Simulation summary

Crystal  Symmetry  Case  Method  Remark  Result
NiSi  Pnma  (100) surface, outer planes as cut: Ni/Ni/Si/Si at depths of 0.0/0.1/1.0/1.7 Å, axes: 5.2 × 3.4 × 5.6 Å  optB88-vdW//rev-vdW-DF2  not checked against measurements  surface energy (at mid-range chemical potentials) 2.53 J/m²
bare TiN(100)  -  surface Ti atom (bonded to 5 N, and to C of the adsorbate; 0.1 Å below the adsorbate-free surface's top heavy atom) beside intact adsorbed GaEt3, coverage 0.86 per nm²  r2SCAN ΔSCF on r2SCAN+rVV10 geometries  its lab check passed, but had no case like this; its calibration, in a metal, may not carry over  core-level Ti 2p3/2 binding energy (from the Fermi level, calibrated to one measured line) 454.80 eV
amorphous In-Ga-Zn oxide (In:Ga:Zn = 1:4:1)  -  In atom (bonded to 5 O; to 6 O without the defect; 2.88 Å from the defect) at interstitial H (charge -1; as H on metal; nearest metals In at 1.9 Å, In at 2.0 Å, Zn at 2.8 Å, In at 2.9 Å and Ga at 3.2 Å)  LAK on r2SCAN geometries  such values missed their lab check, which had only other elements; a learned potential made the glass; usually not the lowest form at this charge  quadrupole coupling C_Q of ¹¹⁵In -190 MHz
AlMe2(OiPr) adsorbed on a free monolayer of h-BN  -  coverage 0.74 per nm², intact  HSE06-D3//r2SCAN+rVV10  not checked against measurements; counts from the monomer, though the vapour can be largely dimers  adsorption energy (negative if bound) -0.69 eV
anatase-type TiO₂ with a clean exposed (101) plane  -  ordered monolayer of the alcohol C12H26O (R-OH → RO* + H*, R = dodecyl, H* on a surface anion)  optB88-vdW on rev-vdW-DF2 geometries  this kind of calculation missed its lab check; at one density or more, protons moved, so the layer isn't quite the equation's product  packing density with the lowest energy per molecule (out of 2.58, 3.45 and 5.17) 5.17 molecules/nm²
H atom transfer from adsorbed SiH₃Br to the Si-terminated NbSi₂(101̄2) surface, leaving SiH₂Br*  -  -  r2SCAN+rVV10//rev-vdW-DF2  the same calculation in rev-vdW-DF2 missed its lab check; it probably has a faster way to split; the top lies below the separated reactants or products  activation barrier from the adsorbed reactant -0.05 eV; energy of the transition state relative to the gas-phase reactant -1.08 eV
unimolecular decomposition SiF₃I⁻ → I⁻ + SiF₃ in vacuum  -  -  ωB97M-V//ωB97X-D3(BJ)  not checked against measurements  dissociation energy at 0 K 1.19 eV
gaseous SiHF2Br⁺  -  doublet, cation of: bromodifluorosilane  ωB97X-D3(BJ)  -  zero-point energy 0.425 eV; lowest harmonic wavenumber 68 cm-1; highest harmonic wavenumber 2409 cm-1
an isolated pair of neutral Mn and Hf atoms  -  lowest electronic state found, head-on collision, by centre-of-mass energy  scalar-relativistic LDA  not checked against measurements; lacks spin-orbit coupling, which matters here  distance of closest approach (at 1 eV) 1.536 Å; distance of closest approach (at 3 eV) 1.483 Å; distance of closest approach (at 10 eV) 1.375 Å; distance of closest approach (at 30 eV) 1.227 Å; distance of closest approach (at 100 eV) 1.023 Å
amorphous In-Ga-Zn oxide (In:Ga:Zn = 3:1:1)  -  O atom (bonded to 3 In and 1 Ga; 3.32 Å from the defect) at an O vacancy (charge +2; the missing O was bonded to 1 In and 2 Ga; nearest metals Ga at 2.0 Å, In at 2.1 Å, Ga at 2.3 Å, Zn at 2.7 Å and In at 3.4 Å)  DFT (r2SCAN)  not checked against measurements; a learned potential made the glass; without the cell's charged background, about 0.2 eV higher per unit of positive charge; with the core hole its sign may differ  initial-state O 1s binding-energy shift (relative to its element's mean in the defect-free film) 0.59 eV; initial-state O 1s binding-energy shift (relative to the same atom without the defect) 0.24 eV
Mo_i in amorphous HfAl₂O₅  -  charge +4, Fermi level at mid-gap, mean over cells' lowest sites  PBEsol on r2SCAN geometries  not checked against measurements; a learned potential made the glass; the glass settled further in some cells  solution energy (against bulk Mo) 3.12 eV; solution energy (against a free Mo atom) -4.00 eV
first intermediate (INT1) of the GeCl₃-OGeH₃ + HF₂⁻ reaction in water (Ge–O bond cleavage, cluster model of GeO₂)  -  3 further explicit waters, etchant at 1 mol/L, associative path; at this point: adduct  B3LYP-D4/C-PCM  -  Ge-O distance (bond to the leaving group) 1.784 Å; Ge-F distance (new bond) 1.888 Å; angle between the new bond and the bond to the leaving group 90 degrees
AlN  -  complex formed by interstitial hydrogen and an oxygen-for-nitrogen substitution, charge 0, Cs symmetry, local vibrational mode: the 2nd highest of 3  HSE06 at r2SCAN's lattice  -  harmonic wavenumber 1510 cm-1
θ-CuAl₂(001), Al-terminated: cyclo[CH₂CH₂CH₂CH₂CH₂CH₂CHCH]* → cyclo[CH₂CH₂CH₂CHCH₂CH₂CHCH]* + H*  -  -  r2SCAN+rVV10//rev-vdW-DF2  the same calculation in rev-vdW-DF2 missed its lab check  activation barrier from the adsorbed reactant 1.94 eV; energy of the transition state relative to the gas-phase reactant 0.55 eV
the aqueous reaction Si(OH)2(CH3)2 + H3PO4 → Si(OH)(CH3)2(OP(O)(OH)2) + H2O  -  undissociated molecules at 1 mol/L in pure water, no explicit solvent  PBE0-D3(BJ)/SMD//B3LYP-D4  checked against only a few measurements  Gibbs energy of reaction at 25 °C -4.0 kJ/mol
chlorinated monoclinic HfO2(-111), with 2.3 terminal Cl and 6.9 bridging Cl per nm²  -  one impact of a neutral 25 eV Ar atom, incident along the normal, aimed at a point 0.1 Å from the highest atom, which is Cl, on a line that passes 0.07 Å from Cl 2.1 Å above the top and 0.70 Å from Hf 0.2 Å below the top, slab at 0 K, depths below the host's highest atom, negative above it  r2SCAN molecular dynamics  one trajectory, not a mean  kinetic energy of the slab (at 1.2 fs) 0.00 eV; kinetic energy of the slab (at 7.1 fs) 0.00 eV; kinetic energy of the slab (at 13.1 fs) 0.02 eV; kinetic energy of the slab (at 19.4 fs) 0.91 eV; kinetic energy of the slab (at 24.4 fs) 5.77 eV; kinetic energy of the slab (at 39.8 fs) 15.76 eV
Zn-substituted polar orthorhombic ZrO₂ with Zn on 9.38% of cation sites and 4.69% of the O sites vacant to compensate it  -  stress-free, one quasi-random Zr29Zn3O61 cell, uniform polarization reversal with oxygen crossing the cation planes, through Pbcm  r2SCAN+rVV10  this method missed its lab check; real films switch at far lower fields  intrinsic coercive field from the path's steepest slope (forward) 14.5 MV/cm; intrinsic coercive field from the path's steepest slope (backward) 10.7 MV/cm
amorphous InGaZnO4 (cooled at 270 K/ps)  -  O atom (bonded to 1 In and 2 Ga at 1.84 to 2.24 Å), defect-free, quenched sample 3  LAK on r2SCAN geometries  such values missed their lab check; a learned potential made the glass  quadrupole coupling C_Q of ¹⁷O 3.74 MHz
an extra Li atom in densified amorphous SiO2  -  charge +1, Fermi level at mid-gap, mean over cells' lowest sites  HSE06 on r2SCAN geometries  not checked against measurements; the glass is a bond-switching model  solution energy (against a free Li atom) -3.70 eV
porous organosilicate glass (SiCOH) with a CH3:Si ratio of 2:3 (Si₂₇C₁₈O₄₅H₅₄ model)  -  reaction Si-CH3 + H2 → Si-H + CH4 of one molecule with one Si-CH3 bond, at one 1.84 Å bond picked for a low transition state, with the attacked Si bonded to 3 O and 1 C, and the leaving C to 3 H and 1 Si at angles of 110°, 111° and 111° to the bond  transition-state theory on r2SCAN+rVV10  not checked against measurements; the glass is a bond-switching model; other bonds change too; no tunnelling or back reaction  log10 of the prefactor in s⁻¹ (including the zero-point term, 900 °C) 8.1
otherwise clean silicon (001)-(2×1) surface  -  reaction SiCl3* → SiCl2* + Cl* (decomposition of an adsorbed fragment; the group's Cl moves to a surface Si atom that is two bonds from its site, and its Si atom bonds to a surface Si atom that is two bonds from its site) at the two atoms of one dimer (Si-SiCl3 and Si-Cl), 2.36 nm² cell  r2SCAN+rVV10  a state with two lone dangling bonds may have a lower, spin-polarized form  length of the new Cl-Si bond in the product 2.07 Å; length of the new Si-Si bond in the product 2.42 Å
tr6-CaSi₂  -  r2SCAN structure  DFT (r2SCAN)  -  product ρλ of resistivity and mean free path (constant mean free path, along a) 37.6 ×10⁻¹⁶ Ω m²; product ρλ of resistivity and mean free path (constant mean free path, along c) 78.0 ×10⁻¹⁶ Ω m²; product ρλ of resistivity and mean free path (constant mean free path, from the conductivity's mean over directions) 45.5 ×10⁻¹⁶ Ω m²
gallium impurity diffusion along the Σ7 [1̄11](321) STGB of FCC aluminum  -  -  DFT (PBEsol)  the same calculation in r2SCAN missed its lab check  migration barrier of the pair of substitutional Ga and a vacancy on Al sites (along [-111]) 0.54 eV; migration barrier of the pair of substitutional Ga and a vacancy on Al sites (along [1-45]) 0.54 eV
GaN  -  arsenic-for-nitrogen substitution, charge +1, spin 1/2, about C1 symmetry, nucleus: Ga with 3 N at 1.90 to 1.91 Å and 1 As at 2.36 Å, 2.36 Å from the atom with the most spin  r2SCAN on HSE06 geometries  -  quadrupole coupling eQVzz/h of ⁶⁹Ga 41.8 MHz; net spin on the atom (in its Voronoi cell) 0.057 electrons